DFT results

Ga7Y3Zn2 (space group Cmmm, No. 65) was studied in DFT-r2SCAN, where its (ρλ)_max (worst transport axis) equals 26.5 ×10⁻¹⁶ Ω m². Au5InSc6 (space group Immm, No. 71) was studied in DFT-r2SCAN, where its (ρλ)_max (worst transport axis) equals 16.1 ×10⁻¹⁶ Ω m².